First-principles data

We ran MS0 on Sr2Lu2AgAuS6 (space group Amm2) and found that its CBM effective mass is 0.73 m_0.
We ran optPBE-vdW on Zn5S3SeTe (space group R3m) (remark: doubtful: the gap is so narrow that the bands may be inverted) and found that its CBM effective mass is 0.12 m_0.
We ran optB88-vdW on PbSc2GeO6 (space group R3, no. 146) and found that its CBM effective mass is 0.78 m_0.
We ran r2SCAN meta-GGA on MgHgSn2As3P (space group P1) and found that its CBM effective mass is 0.03 m_0.
We ran DFT (PBEsol) on Sr2PtSe (space group R-3m, no. 166) and found that its CBM effective mass is 0.22 m_0.
When AlInGaAsP2 (space group C2221, no. 20) is calculated with SOGGA, the CBM effective mass is 0.12 m_0.
We ran DFT (PBEsol) on Mg2PbS3 (space group P-3m1) and found that its CBM effective mass is 0.37 m_0.
When Ag2ZnSiSe4 (space group Pmn21, no. 31) is calculated with DFT (PBEsol), the CBM effective mass is 0.09 m_0.
When Rb2PdCd2Cl8 (space group C2/m, no. 12) is calculated with r2SCAN meta-GGA (remark: doubtful), the CBM effective mass is 3.75 m_0.
We ran r2SCAN meta-GGA on SrCaPb2TeSe2S (space group Pm) and found that its CBM effective mass is 0.25 m_0.
When Mg2Zn3Se3Te2 (space group R3m, no. 160) is calculated with vdW-DF3-opt2, the CBM effective mass is 0.11 m_0.
We ran DFT (PBEsol) on Fr2PbCl4 (space group I4/mmm, no. 139) and found that its CBM effective mass is 0.31 m_0.
When Mg2Zn4Se4STe (space group P1, no. 1) is calculated with DFT (PBEsol), the CBM effective mass is 0.13 m_0.
We ran r2SCAN meta-GGA on KNaC2N2 (space group Pmc21, no. 26) (remark: doubtful) and found that its CBM effective mass is 1.92 m_0.
When Mg2Sc2MoWO8 (space group C2/m, no. 12) is calculated with r2SCAN+D3(BJ) (remark: not the ground state; doubtful), the CBM effective mass is 0.36 m_0.
We ran r2SCAN meta-GGA on Mg6ZnS2Se5 (space group R3m, no. 160) and found that its CBM effective mass is 0.22 m_0.
We ran DFT (PBEsol) on LiCa4Ga3N6 (space group Im-3m, no. 229) and found that its CBM effective mass is 0.25 m_0.
When LuSc3S4F4 (space group I4mm, no. 107) is calculated with DFT (PBEsol), the CBM effective mass is 0.45 m_0.
We ran DFT-LDA on Ga2AlSbAs2 (space group Cm, no. 8) and found that its CBM effective mass is 0.05 m_0.
We ran DFT (PBEsol) on ScAl4P5 (space group I-4) (remark: doubtful) and found that its CBM effective mass is 0.60 m_0.
When Ga5AlAs4Sb2 (space group Pmm2, no. 25) is calculated with r2SCAN meta-GGA (remark: doubtful), the CBM effective mass is 0.06 m_0.
We ran r2SCAN meta-GGA on KGaSi (space group P63/mmc, no. 194) and found that its CBM effective mass is 0.32 m_0.
When FrRbAg2Te2 (space group P-3m1, no. 164) is calculated with r2SCAN+SOC, the CBM effective mass is 0.10 m_0.
We ran TASK on AgCdVSO3 (space group P1, no. 1) and found that its CBM effective mass is 1.84 m_0.
When LaSH (space group P63/mmc, no. 194) is calculated with HSE06 hybrid DFT, the CBM effective mass is 0.37 m_0.
When YAlO3 (space group R-3) is calculated with DFT-LDA (remark: doubtful), the CBM effective mass is 2.00 m_0.
When LiInS2 (space group R-3m, no. 166) is calculated with DFT (PBEsol), the CBM effective mass is 0.46 m_0.
When TeAsBr (space group P3m1, no. 156) is calculated with DFT-LDA, the CBM effective mass is 0.22 m_0.
We ran r2SCAN+D3(BJ)-ATM on FrAgCu2TeSe (space group Cm, no. 8) (1/1 superlattice) and found that its CBM effective mass is 0.46 m_0.
When Au4Zr2Se3S3 (space group Cm) is calculated with r2SCAN meta-GGA, the CBM effective mass is 0.71 m_0.
When LiZrRhGe (space group F-43m, no. 216) is calculated with MS1 (remark: doubtful), the CBM effective mass is 4.72 m_0.
When CsRb2InCl6 (space group R3, no. 146) is calculated with optB88-vdW, the CBM effective mass is 0.65 m_0.